Simulation summary

Crystal  Symmetry  Method  Inverse range of the dielectric screening [Å⁻¹]
Pb(OH)2 (lead hydroxide)  Fdd2, no. 43  a fit to the RPA's screening (on r2SCAN's bands)  1.25
ordered TlBr0.5Cl0.5  R-3m, no. 166  a fit to the RPA's screening (on r2SCAN's bands)  1.14